DFT results

a-SiO2 with OH coverage of 4.1 nm⁻², reacted SiH2 (inserted into a surface Si-O bond), adsorbed at a surface density of 0.69 × 10¹⁴ per cm²
functional: r2SCAN on r2SCAN+rVV10 geometries
remark: one small patch, and a learned potential made the glass; the surface is metastable, as it has a lower form; other products may be lower
E_vac(with adsorbate) − E_vac(without adsorbate): -0.24 eV